When aluminum on the germanium site at the undissociated screw dislocation in Ge in Fd-3m (Burgers vector 1/2⟨110⟩, line along ⟨110⟩, core structure: glide set, reconstructed with a double period, one defect per 16.1 Å of line) is calculated with r²SCAN (remark: this method missed its lab check in Si; the clean dislocation would itself be charged), the defect–dislocation binding energy for q = -1, positive for attraction is 0.21 eV.
We ran HSE06 on r2SCAN geometries on H interstitial at the perfect screw (0°) dislocation in InP in F-43m (Burgers vector 1/2⟨110⟩, line along ⟨110⟩, core structure: glide set, reconstructed with a double period, one defect per 16.7 Å of line) (remark: the same calculation in r2SCAN missed its lab check in Si) and found that its binding energy to the dislocation (positive = attractive) at a Fermi level 0.55 eV above the VBM is 1.03 eV and its binding energy to the dislocation (positive = attractive) at a Fermi level 1.25 eV above the VBM is 1.46 eV.
When Ga-site Au at a perfect 60° dislocation with Ga core in GaAs in F-43m (Burgers vector 1/2⟨110⟩, line along ⟨110⟩, glide plane (111), core structure: glide set, with a 5/7 ring and a single period, one defect per 16.0 Å of line) is calculated with HSE06 on r2SCAN geometries (remark: the same calculation in r2SCAN missed its lab check in Si), the defect–dislocation binding energy for q = 0, positive for attraction is 1.80 eV.
When B_Si at the Si core of the 90° Shockley partial dislocation in SiC in F-43m (Burgers vector 1/6⟨112⟩, line along ⟨110⟩, glide plane (111), core structure: glide set, with the double-period reconstruction, one defect per 12.3 Å of line) is calculated with HSE06 on r2SCAN geometries (remark: the same calculation in r2SCAN missed its lab check in Si), the binding energy to the dislocation (positive = attractive) for a mid-gap Fermi level, charge state +1 at the core and -1 in the bulk is 2.05 eV, the defect–dislocation binding energy for q = +1, positive for attraction is 4.06 eV, the defect–dislocation binding energy for q = 0, positive for attraction is 2.05 eV and the defect–dislocation binding energy for q = -1, positive for attraction is 0.67 eV.
We ran dielectric-dependent r2SCAN hybrid on r2SCAN geometries on the Al vacancy at the perfect basal screw dislocation in AlN in P63mc (Burgers vector 1/3⟨11-20⟩, line along ⟨11-20⟩, core structure: shuffle set, in the middle of a six-membered ring, one defect per 12.4 Å of line) (remark: the same calculation in r2SCAN missed its lab check in Si; the core shifts or is rebuilt, so it depends on the defects' spacing) and found that its binding energy to the dislocation (positive = attractive) for a mid-gap Fermi level, charge state -1 at the core and -3 in the bulk is 3.08 eV.
We ran dielectric-dependent r2SCAN hybrid on r2SCAN geometries on Zr on Si's site at the 90° Shockley partial in Si in Fd-3m (Burgers vector 1/6⟨112⟩, line along ⟨110⟩, glide plane (111), core structure: glide set, with the single-period reconstruction, one defect per 15.4 Å of line) (remark: the same calculation in r2SCAN missed its lab check) and found that its defect–dislocation binding energy for q = 0, positive for attraction is 1.99 eV.